{"formula": "rock-salt cadmium sulphide", "case": "(110) surface plane, 5.7 Å thick film", "xc": "DFT (PBE)", "remark": "doubtful: it includes the strain energy of another functional's geometry", "E_surf [J/m²]": 0.65}
{"formula": "ReCoP", "sg": "Pnma", "case": "(010) surface, 7.6 Å film", "xc": "WC", "remark": "doubtful: it includes the strain energy of another functional's geometry", "E_surf [J/m²]": 2.54}
{"formula": "TiCrO4", "sg": "No. 65", "case": "(010) surface plane, 6.5 Å thick film", "xc": "DFT (PBE)", "E_surf [J/m²]": 0.36}
{"formula": "wurtzite CdTe", "sg": "P63mc", "case": "(11-20) surface, 9.2 Å film", "xc": "PBE+D3(BJ)", "remark": "doubtful: it includes the strain energy of another functional's geometry", "E_surf [J/m²]": 0.34}
{"formula": "zinc-blende aluminum arsenide", "case": "(110) surface plane, 16.2 Å thick film", "xc": "PBE+D4", "remark": "doubtful: it includes the strain energy of another functional's geometry", "E_surf [J/m²]": 0.94}
{"formula": "NaMnP", "sg": "No. 129", "case": "(100) surface plane, 11.1 Å thick film", "xc": "DFT (PBEsol)", "E_surf [J/m²]": 1.16}
{"formula": "AgCuIn4", "sg": "No. 97", "case": "(100) surface plane, 6.8 Å thick film", "xc": "PBE+D3(BJ)", "remark": "doubtful: it includes the strain energy of another functional's geometry", "E_surf [J/m²]": 0.80}
{"formula": "Mo3Sn", "sg": "P63/mmc", "case": "(0001) surface, 4.7 Å film", "xc": "PET-OMat-S (machine-learned potential)", "E_surf [J/m²]": 1.52}
{"formula": "sodium lanthanum oxide", "sg": "No. 141", "case": "(001) surface plane, 14.2 Å thick film", "xc": "r²SCAN+rVV10", "remark": "doubtful: it includes the strain energy of another functional's geometry", "E_surf [J/m²]": 0.63}
{"formula": "LiBeP", "sg": "No. 129", "case": "(100) surface plane, 3.6 Å thick film", "xc": "DFT (PBE)", "E_surf [J/m²]": 0.65}
{"formula": "AuCuSn2", "sg": "No. 58", "case": "(010) surface plane, 10.9 Å thick film", "xc": "MACE-MPA-0 (machine-learned potential)", "E_surf [J/m²]": 0.52}
{"formula": "ZrWN2", "sg": "No. 187", "case": "(11-20) surface plane, 3.6 Å thick film", "xc": "BLYP", "remark": "doubtful: it includes the strain energy of another functional's geometry", "E_surf [J/m²]": 0.83}